Calculated properties

B2 PtSc (Pm-3m, no. 221), (211) face / DFT-PBEsol / work function 3.49 eV
rhombohedral HfTe$_{2}$Tl (R-3m, no. 166), (0001) face / r2SCAN+rVV10 / work function 2.85 eV
rhombohedral As$_{2}$CdSn$_{2}$ (R-3m, no. 166), (0001) face / r2SCAN+rVV10 / work function 5.24 eV
monoclinic MnPt$_{2}$Se$_{6}$ (C2/m, no. 12), (201) face / DFT-r2SCAN / work function 5.44 eV
orthorhombic La$_{3}$Pd$_{2}$Sn$_{3}$ (Cmcm, no. 63), (010) face / DFT-r2SCAN / work function 2.85 eV
tetragonal GeInPt (P4/nmm, no. 129), (100) face / DFT-r2SCAN / work function 4.55 eV
tetragonal GeSi$_{2}$Ti$_{5}$ (I4/mcm, no. 140), (211) face / DFT-r2SCAN / work function 4.04 eV
hexagonal B$_{2}$Ir$_{3}$U (P6/mmm, no. 191), (21-31) face / DFT-r2SCAN / work function 4.24 eV
tetragonal Hf$_{5}$Ru$_{3}$ (P4/mmm, no. 123), (104) face / DFT-r2SCAN / work function 4.42 eV
C49 Si$_{2}$Zr, (151) face / DFT-r2SCAN / work function 4.17 eV [experimental value: Si2Zr (Cmcm): work function 4.1 eV]
hexagonal NbSn (P6$_{3}$/mmc, no. 194), (10-10) face / DFT-r2SCAN / work function 4.33 eV
WMoB (Fmmm), (113) surface / DFT-r2SCAN / work function 4.74 eV